First-principles data

DFT-r2SCAN run on NiCu8 in I4/mmm, tetragonal finished: density of states within about 0.2 eV of the Fermi level = 0.327 states/eV per atom
DFT-r2SCAN run on MgAuIn in F-43m, cubic finished: elastic constant C44 = 23.67 GPa, Poisson's ratio (Hill average) = 0.362, longitudinal speed of sound in a polycrystal = 3.543 km/s, transverse speed of sound in a polycrystal = 1.649 km/s, elastic Debye temperature = 196.3 K
DFT-r2SCAN run on MnCu2Al Heusler alloy in Fm-3m finished: formation energy = -0.24 eV per atom
DFT-HSE06 run on Sc3CuAl2 in P4/mmm, tetragonal finished: density of states within about 0.2 eV of the Fermi level = 0.417 states/eV per atom, shear modulus (Hill average) = 51.12 GPa, Young's modulus (Hill average) = 127.2 GPa, elastic constant C11 = 123.0 GPa, elastic constant C12 = 54.75 GPa, elastic constant C13 = 69.20 GPa
DFT-HSE06 run on SrAg in Pm-3m, on the lattice of SrMg finished: density of states within about 0.2 eV of the Fermi level = 0.802 states/eV per atom, mean Fermi velocity = 6.164 10⁵ m/s
SevenNet-l3i5 (machine-learned potential) run on Zn3HgS3Se in Pm, monoclinic finished: elastic Debye temperature = 238.8 K
DFT-HSE06 run on LuHfNO2 in I212121, orthorhombic finished: density = 10.40 g/cm³, mean distance to the nearest neighbour = 2.120 Å, lattice constant a = 5.557 Å, lattice constant b = 5.731 Å, lattice constant c = 8.008 Å, mean distance from the Lu site to its 5 nearest neighbours = 2.286 Å
DFT-PBEsol run on Ba2Se2S in P-1, triclinic (remark: doubtful: the cell and its end members may not have kept one structure) finished: energy of mixing from Ba2Se3 and Ba2S3 in the P-1 structure = 30.69 meV/atom